First-principles data

formula & system & theory & remark & molecular adsorption energy (negative if bound) [eV] \\
\hline
amorphous SiO$_2$ with 4.1×10¹⁴ OH/cm² & bis(cyclopentadienyl)dimethylhafnium adsorbed on a full inhibitor layer of trimethoxy(propyl)silane (bound by Si(nPr)(OMe)3 + H* → SiC5H13O2* + CH4O; 2.8 per nm²), less one molecule per cell,, surface cell area 1.45 nm² & HSE06-D3(BJ)//r2SCAN+rVV10 & not checked against measurements; one patch of a glass that a learned potential made; the slab has a lower form & -0.84 \\